When the reaction TiCl4* → TiCl3* + Cl* on Al-terminated γ-TiAl(110) precovered with 3.7 CH3CH(CH2)CH3 per nm² (surface cell area 1.37 nm²) is calculated with harmonic transition-state theory on r2SCAN+rVV10//rev-vdW-DF2 (remark: the same calculation in rev-vdW-DF2 missed its lab check on clean surfaces' barriers; the barrier may be too high, as the path starts above the reactants' lowest state; the surface itself rearranges; the layer rearranges into a higher form than its reference, and a lower one may exist; may include a further rebuilding of the surface; any barrier to entering the layer is left out; the slab's lower magnetic state isn't used; may be too fast, as any rise to the separated fragments isn't counted), the log10(reaction probability per collision from the gas) at 300 °C, site blocking by the layer ignored is -2.2.